compound; symmetry; system; theory; remark; result
alpha-alumina; -; Rh interstitial, charge -1, atom: Al with 5 O at 1.77 to 2.13 Å and 1 Rh at 2.20 Å, 2.1 Å from the defect; r2SCAN ΔSCF; such values missed their lab check, which had only other elements; "Al 2p core-level shift (CLS) referenced to the ideal bulk crystal -1.33 eV; initial-state contribution to the Al 2p core-level shift relative to the perfect crystal -0.89 eV; core-hole screening component of the aluminum 2p XPS chemical shift vs. the defect-free crystal -0.44 eV"
amorphous HfO2 film on amorphous Al2O3; -; "Al atom (bonded to 5 O at 1.79 to 2.19 Å; 1.7 Å from the defect's centre; 2.0 Å into the amorphous Al2O3 from the interface) at an O vacancy (charge +2; 0.3 Å into the amorphous Al2O3 from the interface) in a stack"; PBEsol ΔSCF on HSE06 geometries; "atoms' shifts narrowly missed their lab check; one small model of the interface; includes a wider rearrangement of the stack; atoms move off their sites; the defect has rebonded away from its first site; the frozen core made Al's shifts 12% off in test molecules"; "Al 2p core-level shift (CLS) referenced to the same atom in the defect-free cell 0.47 eV; initial-state contribution to the Al 2p core-level shift relative to the same atom without the defect 0.46 eV; screening part of the defect-induced Al 2p core-level shift (same atom, with vs. without the defect) 0.01 eV"
a-Al2O3 between two TiN(001) contacts; -; "Al atom (bonded to 4 O at 1.86 to 1.99 Å and 1 N at 1.92 Å; 2.1 Å into the amorphous Al2O3 from the electrode's outer plane) in a stack"; r2SCAN ΔSCF; "atoms' shifts narrowly missed their lab check; one small model of the interface; the stack has a lower, rebuilt form; the shift's zero is unsure by a few tenths of an eV; the frozen core made Al's shifts 12% off in test molecules"; aluminum 2p binding energy minus its average over the amorphous Al2O3 region 3 to 5.5 Å away from the metal -0.23 eV
Al2O3/In0.5Ga0.5As(001) stack (As-terminated substrate); -; "Al atom (bonded to 3 O at 1.81 to 1.85 Å and 1 As at 2.43 Å; 1.1 Å into the amorphous Al2O3 from the interface) in a stack"; HSE06 ΔSCF; "atoms' shifts narrowly missed their lab check; one small model of the interface; the alloy is an ordered stand-in; the frozen core made Al's shifts 12% off in test molecules"; ΔEB(Al 2p) referenced to the average line position inside the a-Al2O3 layer -1.22 eV
Al2O3 on Al0.25Ga0.75N(0001); -; "Al atom (bonded to 3 O at 1.71 to 2.20 Å and 1 N at 1.90 Å; 2.5 Å from the defect's centre; 1.0 Å into the amorphous Al2O3 from the interface at the N face (000-1) of Al0.25Ga0.75N) at an O vacancy (charge +2; 1.1 Å into the amorphous Al2O3 from the interface at the N face (000-1) of Al0.25Ga0.75N) in a stack"; r2SCAN ΔSCF on HSE06 geometries; "atoms' shifts narrowly missed their lab check; one small model of the interface; the glass has partly ordered; includes a wider rearrangement of the stack; the frozen core made Al's shifts 12% off in test molecules; includes this model's interface dipole; not converged with the cell's size"; ΔEB(Al 2p) with respect to the mean EB inside the Al0.25Ga0.75N without the defect 2.52 eV
monoclinic IGZO (InGaZnO4); P2/m, No. 10; substitutional Al on the Zn site paired with a Zn vacancy, Ga and Zn ordered in rows, charge -1, atom: Al with 5 O at 1.81 to 1.97 Å, part of the defect; r2SCAN ΔSCF; such values missed their lab check, which had only other elements; "Al 2p binding energy minus that of aluminum substituting for gallium in charge state 0 -0.20 eV; initial-state contribution to the Al 2p core-level shift relative to substitutional Al on the Ga site in charge state 0 -0.22 eV; core-hole screening contribution to the Al 2p binding-energy shift with respect to substitutional Al_Ga with charge 0 0.02 eV"
amorphous Al2O3 film on amorphous In3GaZn2O8; -; "Al atom (bonded to 4 O at 1.69 to 1.99 Å; 3.2 Å from the defect's centre; 1.2 Å into the amorphous Al2O3 from the interface) at an O vacancy with added 2 H (charge +4; 0.3 Å into the amorphous In3GaZn2O8 from the interface) in a stack"; HSE06 ΔSCF; "atoms' shifts narrowly missed their lab check; one small model of the interface; includes a wider rearrangement of the stack; the passivant doesn't stay bonded at the defect; a lower structure may be missing; the frozen core made Al's shifts 12% off in test molecules"; Al 2p chemical shift from the average binding energy in the bulk-like region of the amorphous Al2O3 in the absence of the defect 1.30 eV
fully strained Al0.25Ga0.75N on (0001) GaN; -; "Al atom (bonded to 1 H at 1.76 Å and 4 N at 1.93 to 2.00 Å; bonded to the added H; 0.9 Å into the Al0.25Ga0.75N from the interface at the N face (000-1) of GaN) at interstitial H (charge -1; 0.3 Å into the Al0.25Ga0.75N from the interface at the N face (000-1) of GaN) in a stack"; PBEsol ΔSCF on HSE06 geometries; "atoms' shifts narrowly missed their lab check; one small model of the interface; the alloy is an ordered stand-in; the frozen core made Al's shifts 12% off in test molecules"; "ΔEB(Al 2p) with respect to the mean EB inside the Al0.25Ga0.75N without the defect -0.63 eV; aluminum 2p chemical shift excluding final-state screening, referred to the average photoemission line inside the Al0.25Ga0.75N without the defect -0.54 eV; contribution of final-state effects to the aluminum 2p XPS peak shift from the mean position inside the Al0.25Ga0.75N without the defect -0.09 eV"
amorphous ZrO2 film on amorphous Al2O3; -; "Al atom (bonded to 5 O at 1.76 to 1.90 Å; 4.4 Å from the defect's centre; 0.3 Å into the amorphous Al2O3 from the interface) at interstitial H (charge +1; 1.6 Å into the amorphous Al2O3 from the interface) in a stack"; HSE06 ΔSCF; "atoms' shifts narrowly missed their lab check; one small model of the interface; the frozen core made Al's shifts 12% off in test molecules"; Al 2p core-level shift (CLS) referenced to the same atom in the defect-free cell 0.26 eV
Al2O3/InP(001) stack (In-terminated substrate); -; "Al atom (bonded to 4 O at 1.75 to 1.82 Å; 6.2 Å into the amorphous Al2O3 from the interface) in a stack"; r2SCAN ΔSCF on HSE06 geometries; "atoms' shifts narrowly missed their lab check; one small model of the interface; the frozen core made Al's shifts 12% off in test molecules"; ΔEB(Al 2p) referenced to the average line position inside the a-Al2O3 layer 0.18 eV
amorphous Al2O3 on amorphous InGaZnO4; -; "Al atom (bonded to 4 O at 1.75 to 1.84 Å; 2.3 Å from the defect's centre; 0.7 Å into the amorphous Al2O3 from the interface) at an O vacancy (charge 0; 0.4 Å into the amorphous Al2O3 from the interface) in a stack"; PBEsol ΔSCF on HSE06 geometries; "atoms' shifts narrowly missed their lab check; one small model of the interface; includes a wider rearrangement of the stack; the frozen core made Al's shifts 12% off in test molecules"; "Al 2p chemical shift from the average binding energy in the bulk-like region of the amorphous Al2O3 in the absence of the defect 0.04 eV; Al 2p binding energy shift due to initial-state effects, relative to the line averaged over the interior of the amorphous Al2O3 before the defect is introduced 0.29 eV; core-hole relaxation contribution to the Al 2p chemical shift vs. the defect-free a-Al2O3 interior average -0.25 eV"
monoclinic zirconia; P2_1/c, No. 14; substitutional Al on the Zr site paired with substitutional F on the O site, charge 0, on the O site with 3 Zr at 2.05 to 2.16 Å, atom: Al with 5 O at 1.84 to 2.00 Å and 1 F at 2.36 Å, part of the defect; HSE06 ΔSCF on r2SCAN geometries; such values missed their lab check, which had only other elements; Al 2p binding energy minus that of aluminum substituting for zirconium in charge state -1 0.29 eV
diamond-cubic germanium; Fd-3m, No. 227; Al–vacancy pair, at the measured lattice, charge -3, atom: Al with 6 Ge at 2.72 to 2.73 Å, part of the defect; r2SCAN ΔSCF; "such values missed their lab check, which had only other elements; one k-point can split like atoms by about 0.3 eV"; "Al 2p binding energy minus that of aluminum substituting for germanium in charge state -1 0.67 eV; initial-state contribution to the Al 2p core-level shift relative to substitutional Al on the Ge site in charge state -1 0.83 eV; core-hole screening contribution to the Al 2p binding-energy shift with respect to substitutional Al_Ge with charge -1 -0.16 eV"
a-Al2O3/bixbyite In2O3(001); -; "Al atom (bonded to 4 O at 1.73 to 1.83 Å; 1.0 Å into the amorphous Al2O3 from the interface) in a stack"; PBEsol ΔSCF on HSE06 geometries; "atoms' shifts narrowly missed their lab check; one small model of the interface; the frozen core made Al's shifts 12% off in test molecules"; "ΔEB(Al 2p) referenced to the average line position inside the a-Al2O3 layer -0.24 eV; ΔEB(Al 2p, initial state) relative to the amorphous Al2O3 interior mean -0.11 eV; Al 2p final-state shift vs. the mean BE inside the a-Al2O3 layer -0.13 eV"
Mo(110)/a-Al2O3/Mo(110) (+6.2 O/nm²); -; "Al atom (bonded to 4 O at 1.77 to 1.82 Å; 2.1 Å from the defect's centre; 2.5 Å into the amorphous Al2O3 from the electrode's outer plane) at an O vacancy (3.9 Å into the amorphous Al2O3 from the electrode's outer plane) in a stack"; LAK ΔSCF on r2SCAN geometries; "atoms' shifts narrowly missed their lab check; one small model of the interface; the stack has a lower, rebuilt form; includes a wider rearrangement of the stack; the shift's zero is unsure by a few tenths of an eV; the frozen core made Al's shifts 12% off in test molecules"; Al 2p CLS vs. the mean BE 3–5.5 Å from the metal in defect-free a-Al2O3 -0.61 eV
wurtzite aluminum nitride; P6_3mc, No. 186; substitutional Zn on the Al site paired with a N vacancy, charge 0, atom: Al with 3 N at 1.87 to 1.88 Å, 1.9 Å from the defect; r2SCAN ΔSCF; such values missed their lab check, which had only other elements; "Al 2p core-level shift (CLS) referenced to the ideal bulk crystal 0.24 eV; initial-state contribution to the Al 2p core-level shift relative to the perfect crystal 0.67 eV; core-hole screening component of the aluminum 2p XPS chemical shift vs. the defect-free crystal -0.43 eV"
GaN(0001) with an overlayer of Al2O3; -; "Al atom (bonded to 1 H at 1.80 Å and 5 O at 1.87 to 2.03 Å; bonded to the added H; 4.2 Å into the amorphous Al2O3 from the interface at the N face (000-1) of GaN) at interstitial H (charge -1; 5.0 Å into the amorphous Al2O3 from the interface at the N face (000-1) of GaN) in a stack"; HSE06 ΔSCF; "atoms' shifts narrowly missed their lab check; one small model of the interface; the glass has partly ordered; the frozen core made Al's shifts 12% off in test molecules"; Al 2p core-level shift (CLS) referenced to the same atom in the defect-free cell -0.81 eV
rhombohedral lanthanum aluminate; R-3c, No. 167; aluminum–oxygen divacancy, charge -1, atom: Al with 5 O at 1.77 to 1.87 Å, 2.1 Å from the defect; r2SCAN ΔSCF; such values missed their lab check, which had only other elements; "Al 2p core-level shift (CLS) referenced to the ideal bulk crystal 0.11 eV; initial-state contribution to the Al 2p core-level shift relative to the perfect crystal 0.15 eV; core-hole screening component of the aluminum 2p XPS chemical shift vs. the defect-free crystal -0.04 eV"
amorphous Al2O3 film on amorphous InGaZn4O7; -; "Al atom (bonded to 4 O at 1.70 to 1.89 Å; 0.7 Å into the amorphous InGaZn4O7 from the interface) in a stack"; PBEsol ΔSCF on HSE06 geometries; "atoms' shifts narrowly missed their lab check; one small model of the interface; the frozen core made Al's shifts 12% off in test molecules; includes this model's interface dipole"; "ΔEB(Al 2p) referenced to the average line position inside the a-Al2O3 layer -0.18 eV; ΔEB(Al 2p, initial state) relative to the amorphous Al2O3 interior mean 0.06 eV; Al 2p final-state shift vs. the mean BE inside the a-Al2O3 layer -0.24 eV"
Al2O3/4H-SiC(0001) interface; -; "Al atom (bonded to 3 O at 1.80 to 1.88 Å and 1 C at 1.99 Å; 3.1 Å from the defect's centre; 0.9 Å into the amorphous Al2O3 from the interface at the C face (000-1) of 4H-SiC) at a C dangling bond (backed by three Si) (charge 0; spin moment 1 μB; 1.1 Å into the 4H-SiC from the interface at the C face (000-1) of 4H-SiC) in a stack"; HSE06 ΔSCF; "atoms' shifts narrowly missed their lab check; one small model of the interface; the mean of any spin-split line; the frozen core made Al's shifts 12% off in test molecules"; Al 2p core-level shift (CLS) referenced to the same atom in the defect-free cell -0.05 eV
amorphous Al2O3 film between (0001)-oriented ruthenium electrodes; -; "Al atom (bonded to 4 O at 1.74 to 1.77 Å; 4.4 Å into the amorphous Al2O3 from the electrode's outer plane) in a stack"; LAK ΔSCF on r2SCAN geometries; "atoms' shifts narrowly missed their lab check; one small model of the interface; the stack has a lower, rebuilt form; the shift's zero is unsure by a few tenths of an eV; the frozen core made Al's shifts 12% off in test molecules"; aluminum 2p binding energy minus its average over the amorphous Al2O3 region 3 to 5.5 Å away from the metal 0.32 eV
amorphous HfO2 between Ti3AlC(001) electrodes; -; "Al atom (bonded to 8 Ti at 2.65 to 2.92 Å and 1 Hf at 3.13 Å; in the electrode's outer plane) in a stack"; r2SCAN ΔSCF; "atoms' shifts narrowly missed their lab check; one small model of the interface; the stack's own moments are left out; the frozen core made Al's shifts 12% off in test molecules"; Al 2p BE shift vs. the electrode-interior average -0.37 eV
amorphous Al2O3 film on amorphous Si3N4; -; "Al atom (bonded to 1 O at 1.72 Å and 3 N at 1.81 to 1.94 Å; 0.8 Å into the amorphous Si3N4 from the interface) in a stack"; r2SCAN ΔSCF on HSE06 geometries; "atoms' shifts narrowly missed their lab check; one small model of the interface; the frozen core made Al's shifts 12% off in test molecules; the band offset between the layers probably has the wrong sign"; ΔEB(Al 2p) referenced to the average line position inside the a-Al2O3 layer -1.71 eV
silicon-I; -; substitutional Al paired with substitutional S, charge +1, atom: Al with 3 Si at 2.41 to 2.42 Å and 1 S at 2.49 Å, part of the defect; PBEsol ΔSCF on r2SCAN geometries; "such values missed their lab check, which had only other elements; one k-point can split like atoms by about 0.3 eV"; Al 2p binding energy minus that of aluminum substituting for silicon in charge state -1 1.50 eV
amorphous Al2O3 film on amorphous SiO2; -; "Al atom (bonded to 4 O at 1.74 to 1.82 Å; 4.7 Å from the defect's centre; 1.9 Å into the amorphous Al2O3 from the interface) at interstitial H (charge +1; 1.9 Å into the amorphous SiO2 from the interface) in a stack"; r2SCAN ΔSCF on HSE06 geometries; "atoms' shifts narrowly missed their lab check; one small model of the interface; the frozen core made Al's shifts 12% off in test molecules"; Al 2p core-level shift (CLS) referenced to the same atom in the defect-free cell 0.34 eV
polar-oriented Al0.25Ga0.75N with SiO2 overlayers; -; "Al atom (bonded to 4 N at 1.88 to 1.93 Å; 1.4 Å into the Al0.25Ga0.75N from the interface at the N face (000-1) of Al0.25Ga0.75N) in a stack"; HSE06 ΔSCF; "atoms' shifts narrowly missed their lab check; one small model of the interface; the frozen core made Al's shifts 12% off in test molecules"; ΔBE(Al 2p) vs. the Al0.25Ga0.75N interior mean 0.26 eV
wurtzite GaN; P63mc; Al on Ga's site next to interstitial N, charge -1, atom: Al with 5 N at 1.85 to 1.96 Å, part of the defect; PBEsol ΔSCF on r2SCAN geometries; such values missed their lab check, which had only other elements; Al 2p binding energy minus that of aluminum substituting for gallium in charge state 0 -0.71 eV
orthorhombic Hf0.5Zr0.5O2(100) on amorphous Al2O3; -; "Al atom (bonded to 4 O at 1.76 to 1.83 Å; 3.3 Å from the defect's centre; 3.8 Å into the amorphous Al2O3 from the interface) at interstitial H (charge +1; 1.5 Å into the amorphous Al2O3 from the interface) in a stack"; HSE06 ΔSCF; "atoms' shifts narrowly missed their lab check; one small model of the interface; the alloy is an ordered stand-in; the frozen core made Al's shifts 12% off in test molecules"; Al 2p core-level shift (CLS) referenced to the same atom in the defect-free cell 0.22 eV
amorphous Al2O3 on monolayer MoS2; -; "Al atom (bonded to 1 F at 1.66 Å and 3 O at 1.74 to 1.81 Å; bonded to the added F; 1.9 Å into the amorphous Al2O3 from the interface) at an O dangling bond (backed by one Al) with F in place of the O (charge 0; 0.8 Å into the amorphous Al2O3 from the interface) in a stack"; PBEsol ΔSCF on HSE06+D3(BJ) geometries; "atoms' shifts narrowly missed their lab check; one small model of the interface; the frozen core made Al's shifts 12% off in test molecules"; "Al 2p chemical shift from the average binding energy in the bulk-like region of the amorphous Al2O3 in the absence of the defect 0.82 eV; Al 2p binding energy shift due to initial-state effects, relative to the line averaged over the interior of the amorphous Al2O3 before the defect is introduced 0.70 eV; core-hole relaxation contribution to the Al 2p chemical shift vs. the defect-free a-Al2O3 interior average 0.12 eV"
amorphous Al2O3 film between (110)-oriented tungsten electrodes; -; "Al atom (bonded to 4 O at 1.76 to 1.79 Å; 5.3 Å into the amorphous Al2O3 from the electrode's outer plane) in a stack"; r2SCAN ΔSCF; "atoms' shifts narrowly missed their lab check; one small model of the interface; the stack has a lower, rebuilt form; the shift's zero is unsure by a few tenths of an eV; the frozen core made Al's shifts 12% off in test molecules"; aluminum 2p binding energy minus its average over the amorphous Al2O3 region 3 to 5.5 Å away from the metal -0.03 eV
zincblende aluminum arsenide; -; As antisite on the Al site, charge +2, atom: Al with 4 As at 2.44 to 2.52 Å, 4.1 Å from the defect; HSE06 ΔSCF on r2SCAN geometries; such values missed their lab check, which had only other elements; Al 2p core-level shift (CLS) referenced to the ideal bulk crystal 0.66 eV
Al2O3 on (001)-oriented Ge; -; "Al atom (bonded to 5 O at 1.80 to 1.90 Å; 3.2 Å into the amorphous Al2O3 from the interface) in a stack"; HSE06 ΔSCF; "atoms' shifts narrowly missed their lab check; one small model of the interface; the frozen core made Al's shifts 12% off in test molecules"; ΔEB(Al 2p) referenced to the average line position inside the a-Al2O3 layer -0.19 eV